Simulation summary

anatase (TiO2), Cu_Ti, charge-state-specific ground-state geometry by r²SCAN (remark: not checked against measurements) -> ε(-/2-) − E_v 1.43 eV, dε(-1/-2)/dP, referenced to the VBM 20 meV/GPa, linear pressure coefficient of E_CBM − ε(-1/-2) -24 meV/GPa
wz-GaN with a cation-site Sb concentration of 25%, zero stress, single Ga36Sb12N48 SQS, monodomain state by LDA (remark: not checked against measurements; the gap is narrow, which makes responses unsure) -> elastic stiffness coefficient c11 (Voigt notation) 234 GPa, elastic stiffness coefficient c12 (Voigt notation) 111 GPa, elastic stiffness coefficient c13 (Voigt notation) 106 GPa, elastic stiffness coefficient c33 (Voigt notation) 280 GPa, elastic stiffness coefficient c44 (Voigt notation) 70 GPa
a 5-layer stack of WS2 in AbA BcB CbC BaB AcA stacking, sites lettered from the bottom, anions in capitals by rev-vdW-DF2 (remark: not checked against measurements) -> lattice constant a (taken from the isolated layer and kept fixed) 3.170 Å, E_b per interface 22.63 meV/Å², dipole potential step (upper vacuum relative to lower vacuum) -183.4 mV, out-of-plane 2D polarisation (positive upwards) -1.624 pC/m
gaseous Mg(OH)(OMe), name: hydroxo(methoxo)magnesium by ωB97M-V//ωB97X-D3(BJ) -> proportion of Mg 3s character in the extra electron's orbital in the optimised anion structure 55 %, proportion of O 2p character in the extra electron's orbital in the optimised anion structure 6 %, residual weight of the relaxed anion's extra-electron orbital after projecting out the occupied free-atom shells 35 %, root-mean-square orbital radius r_rms of the excess electron (relaxed anion) 2.8 Å
Ta2N in P-3m1, averaged over orientations, single crystal with fully diffuse surfaces by RPBE + a Boltzmann size-effect model (remark: not checked against measurements; its bulk resistivity comes from a calculation that missed its lab check) -> thin-film resistivity at 295 K and 5 nm thickness 28.5 μΩ-cm, thin-film resistivity at 295 K and 10 nm thickness 23.2 μΩ-cm, thin-film resistivity at 295 K and 20 nm thickness 20.5 μΩ-cm, thin-film resistivity at 295 K and 50 nm thickness 19.0 μΩ-cm
amorphous InGaZnO4 of low density (5.24 g/cm³), O atom (neighbours In at 2.13 Å (which has 5 O), In at 2.15 Å (6 O), In at 2.16 Å (6 O)), defect-free, quenched sample 2, 1 eV broadening, energy scale calibrated to ZnO's measured peak by r2SCAN with half a core hole (remark: such values missed their lab check; a learned potential made the glass) -> O K-edge XANES onset energy at σ = 0.25 Mb 531.25 eV, O K-edge XAS centroid (528–548 eV) 538.29 eV, O K-edge XAS peak position (1st of 3 peaks) 533.4 eV, energy of the 2nd of 3 maxima in the oxygen K-edge X-ray absorption spectrum 539.0 eV, energy of the 3rd of 3 peaks in the O K-edge XAS spectrum 544.0 eV
RbTaO3 crystallized in a perovskite lattice, stress-free, space group Amm2, pseudocubic axes a ≤ b ≤ c, single domain at 0 K and fixed strain by r2SCAN+rVV10 with PBEsol's Born charges and ε∞ (remark: this method missed its lab check; a very soft mode makes the permittivity uncertain along one axis; functionals disagree over twofold along one direction; functionals disagree on whether it's polar; the cell is polar, so this may be a frozen ferroelectric's response; one mode may be slightly unstable; the soft mode is very sensitive to the pseudopotentials) -> a-axis static dielectric constant 5980, static relative permittivity along the b axis 88.9, static dielectric tensor component ε_cc 66.5
clean TiN(100), reaction [CH3S]* + MoCl5 → Cl* + [CH3S]MoCl4 at a full inhibitor layer of methanethiol (bound by MeSH → CH3S* + ½ H2; 6.2 per nm²), 1.78 nm² supercell by r2SCAN+rVV10 (remark: not checked against measurements; from a constrained structure, not a true saddle) -> E_TS relative to the separated reactants -0.64 eV
Si(100)-(2×1) surface made up of H–Si–Si–NH2 dimers with all NH2 groups on one side of the row, band of the rock of CH3 bonded to Si (the highest in wavenumber of 3 such; 3 modes per cell) at the reacting site after the step N-H* + SiMe3(NMe2) → N-SiMe3* + HNMe2, cell area 1.2 nm² by PBEsol (remark: the product may have lower forms) -> mean harmonic wavenumber weighted by IR intensity 818 cm⁻¹
gaseous InFCl, name: chlorofluoroindium by ωB97X-D3(BJ) -> Hirshfeld charge on In 0.61 e, Hirshfeld charge on F -0.36 e, Hirshfeld charge on Cl -0.25 e, Hirshfeld spin density on In 0.71, Hirshfeld spin density on F 0.11, Hirshfeld spin density on Cl 0.18
reaction FSO3H(g) → SO2F(g) + OH(g), parent molecule: fluorosulfonic acid by CCSD(T)//ωB97X-D3(BJ) (remark: not checked against measurements) -> BDE at 0 K 3.94 eV
elementary step SiBrN(CH3)2* + * → N(CH3)2* + SiBr* on tetragonal WSi2(112) with Si termination by rev-vdW-DF2 (remark: this method missed its lab check) -> energy barrier for the surface reaction from the adsorbed initial state 0.10 eV
gaseous PbF, name: lead monofluoride by binary-encounter-Bethe (BEB) theory on Hartree-Fock orbitals with an ωB97M-V threshold (remark: not checked against measurements; too low, as an outer core shell is left out) -> total electron ionization cross section at 50 eV 4.73 Å², total electron ionization cross section at 70 eV 4.87 Å², total electron ionization cross section at 100 eV 4.67 Å², total electron ionization cross section at 200 eV 3.70 Å², total electron ionization cross section at 500 eV 2.20 Å², total electron ionization cross section at 1000 eV 1.34 Å²
clean (111) surface of iridium, surface Ir atom (bonded to 9 Ir, and to C of the adsorbate; 0.1 Å above the adsorbate-free surface's top heavy atom) beside intact adsorbed acetylacetone (enol), adsorbed at a surface density of 0.98 × 10¹⁴ per cm² by r2SCAN ΔSCF on r2SCAN+rVV10 geometries (remark: its lab check passed, but had no case like this) -> binding energy of the Ir 4f7/2 photoemission line (zero at the Fermi level, calibrated using one measured line) 60.38 eV, XPS chemical shift of Ir 4f7/2 from the substrate component -0.43 eV, initial-state contribution to the Ir 4f7/2 core-level shift relative to the substrate peak -0.54 eV, ΔBE_final(Ir 4f7/2) vs. substrate peak 0.11 eV
free-standing (001) slab of polar orthorhombic (Pca21) ZrO2 with 12 cation layers, P ∥ c, 1×2 cell, 1 O²⁻ moved (P− face → P+ face) per 53 Å² by r2SCAN+rVV10 (remark: not checked against measurements) -> ⟨q_Bader⟩ of cations in cation layer 7 (numbered from the surface that P points to) 2.68 e, ⟨q_Bader⟩ of cations in cation layer 8 (numbered from the surface that P points to) 2.68 e, ⟨q_Bader⟩ of cations in cation layer 9 (numbered from the surface that P points to) 2.68 e, ⟨q_Bader⟩ of cations in cation layer 10 (numbered from the surface that P points to) 2.68 e, ⟨q_Bader⟩ of cations in cation layer 11 (numbered from the surface that P points to) 2.67 e, ⟨q_Bader⟩ of cations in cation layer 12 (numbered from the surface that P points to) 2.59 e
amorphous In-Ga-Zn-O (In:Ga:Zn = 1:1:2), Zn atom (bonded to 4 O; 3.84 Å from the defect) at interstitial H (charge +1; as a hydroxyl; nearest metals Ga at 2.5 Å, Zn at 2.6 Å, Zn at 2.6 Å, Ga at 2.7 Å and In at 2.7 Å) by r²SCAN (remark: such values missed their lab check; a learned potential made the glass) -> QCC C_Q for Zn-67 -16.3 MHz, EFG asymmetry parameter η 0.57
amorphous SiO2 with 4.1 OH per nm², reaction O-H* + HfCp(OMe)3 → O-Hf(C5H5)(OMe)2* + MeOH (HfCp(OMe)3 = (cyclopentadienyl)trimethoxohafnium) at a full inhibitor layer of bis(dimethylamino)dimethylsilane (bound by SiMe2(NMe2)2 + H* → SiC4H12N* + C2H7N; 2.1 per nm²), less one molecule per cell,, 1.45 nm² cell, gas at 10 Pa by transition-state theory on rev-vdW-DF2//r2SCAN+rVV10 (remark: not checked against measurements; one patch of a glass that a learned potential made; the reference layer relaxed to a lower form; the slab has a lower form; with estimated vibrations) -> activation energy for reaction out of the adsorbed state from the Arrhenius equation at 250 °C 0.31 eV, lg(k/s⁻¹) for the reaction starting from the adsorbed state, 250 °C 6.1, lg(k_rev/s⁻¹), T = 250 °C 10.5, log10 of the reactive sticking coefficient at 250 °C -5.7
surface reaction SiF2(CH3)2_ads → SiF(CH3)2_ads + F_ads on single-crystal Mo(110) by harmonic transition-state theory on RPBE//rev-vdW-DF2 -> log₁₀(k_−1/s⁻¹), reverse step, per site with θ = 1 for each reacting adsorbate, T = 300 °C 2.2, log10 of the reaction probability per gas-surface collision at 300 °C -15.9
reaction CHNH2(a) → CHNH(a) + H(a) on PtSi(011), Si termination, b < a < c axis convention by optB88-vdW//rev-vdW-DF2 (remark: the same calculation in rev-vdW-DF2 missed its lab check) -> energy barrier for the surface reaction from the adsorbed initial state 0.85 eV
one Cl2 molecule on free-standing monolayer h-BN with a ten-atom hole (two fused rings) whose 8 rim atoms each carry one H, the relaxed defect's two sides differ, and one is called the upper, in its physisorption well on the upper side by r2SCAN+rVV10 (remark: the molecule can also react with the sheet) -> height of its centre of mass above the sheet's mid-plane 3.34 Å, centre-of-mass distance from the centre of the defect measured parallel to the sheet 2.40 Å, acute angle between the molecule's axis and the sheet's normal 16 degrees, Bader net charge Q_mol on the molecule -0.10 e, minimum distance between Cl of the molecule and N of the sheet 2.66 Å, minimum distance between Cl of the molecule and B of the sheet 3.12 Å
isolated slab with 16 metal-atom layers built from bulk P42/nmc HfO2 in the (112) orientation, 3.6 x 3.6 x 5.2 Å reference cell for hkl, uncovered surfaces, symmetry kept fixed by r2SCAN+rVV10 (remark: this method missed its lab check; keeps its phase only while its symmetry is held) -> percent change in the distance between cation planes 1 and 2 with respect to the bulk (counting inward from each surface and averaging the two) -24.5 %, percent change in the distance between cation planes 2 and 3 with respect to the bulk (counting inward from each surface and averaging the two) 15.6 %, percent change in the distance between cation planes 3 and 4 with respect to the bulk (counting inward from each surface and averaging the two) -6.7 %, percent change in the distance between cation planes 4 and 5 with respect to the bulk (counting inward from each surface and averaging the two) 2.4 %, percent change in the distance between cation planes 5 and 6 with respect to the bulk (counting inward from each surface and averaging the two) -0.6 %, percent change in the distance between cation planes 6 and 7 with respect to the bulk (counting inward from each surface and averaging the two) 0.1 %
SiCl2 adsorbed on Ru(0001)-(2×2)-O with 0.25 ML O in hcp hollows, non-dissociative adsorption, θ = 0.99 nm⁻² by r2SCAN+rVV10 (remark: a bond of the surface opens) -> shortest adsorbate–surface Cl–Ru distance 2.55 Å, shortest adsorbate–surface Si–Ru distance 2.32 Å, shortest adsorbate–surface Si–O distance 1.65 Å, largest adsorption-induced change in Si-Cl bond length 0.135 Å
wurtzite-type AlN with zinc substituted on 12.5% and tungsten on 4.17% of the cation sites, cell and ions relaxed to zero stress, single Al40Zn6W2N48 SQS cell by r2SCAN+rVV10 -> mean Z* of N normal to the c axis -2.54 e, mean Z*_33 of N (3 ∥ c) -2.73 e
MnCl2 bulk in R-3m, etch reaction MnCl2(s) + CH4(g) → MnCl(CH3)(g) + HCl(g) by RPBE//r2SCAN+rVV10 (remark: only r2SCAN+rVV10 has a lab check's verdict) -> overall ΔE per removed atom 2.87 eV
gas-phase protolysis Ru(CH3)Cp(CO)2 + HCl → RuCpCl(CO)2 + CH4 by ωB97M-V//ωB97X-D3(BJ) (remark: this method missed its lab check on activation energies; one step's saddle wasn't found in DFT) -> enthalpy of the singlet transition state for step 1 of 2 relative to the separated reactants at 298 K 80.9 kJ mol⁻¹
gas-phase electron-impact dissociative ionization e + SnCl2(NH2)2 → SnCl(NH2)2⁺ + Cl + 2e by ωB97M-V//ωB97X-D3(BJ) (remark: not checked against measurements) -> minimum energy thermochemically required for the reaction at 0 K 11.07 eV
gas-phase dissociation Sn(OtBu)3⁺ → Sn(OtBu)2 + OtBu⁺ (rearranged) by ωB97M-V//ωB97X-D3(BJ) (remark: not checked against measurements) -> D(0 K) 0.43 eV
the reaction COH* → CO* + H* on Ni-terminated δ-Ni2Si(100) (axes b < a < c) by harmonic transition-state theory on RPBE//rev-vdW-DF2 -> log10 of the forward rate constant in s⁻¹ at 200 °C 9.0, log10 of the forward rate constant in s⁻¹ at 300 °C 9.7, log10 of the forward rate constant in s⁻¹ at 400 °C 10.2, log₁₀(k_−1/s⁻¹), reverse step, per site with θ = 1 for each reacting adsorbate, T = 300 °C -7.1
gas-phase dissociation SbMe3⁺ → SbMe2⁺ + CH3 by ωB97M-V//ωB97X-D3(BJ) (remark: not checked against measurements) -> D(0 K) 2.12 eV
wurtzite GaN with Mg on 16.7% of the cation sites and Ta on 8.33% of the cation sites, stress-free, one quasi-random Ga36Mg8Ta4N48 cell, single domain by HSE06 (remark: not checked against measurements) -> piezoelectric stress constant e33 1.01 C/m², piezoelectric stress constant e31 -0.38 C/m², piezoelectric stress constant e15 -0.25 C/m², clamped-film piezoelectric coefficient e31,f -0.71 C/m²
wurtzite-type GaN with magnesium substituted on 8.33% and titanium on 8.33% of the cation sites, (0001) film, ε_xx = ε_yy = -2%, single SQS cell (Ga40Mg4Ti4N48) by PBEsol (remark: not checked against measurements) -> low-frequency dielectric constant for E ⊥ c, clamped cell 10.37, low-frequency dielectric constant for E ∥ c, clamped cell 12.20
β-Si3N4(0001) with 6.0 NH2/nm² and 6.0 NH/nm², gain peak (mostly the bend of NH bonded to two Si; the higher in wavenumber of 2 such) in the infrared difference spectrum (after less before, reacting groups only, field normal to the surface, 20 cm-1 line width) of the step N-H* + Si(nPr)Cl3 → N-Si(nPr)Cl2* + HCl, cell area 1.5 nm² by r2SCAN+rVV10 (remark: such values missed their lab check in r2SCAN+rVV10; the product may have lower forms) -> harmonic wavenumber 1297 cm⁻¹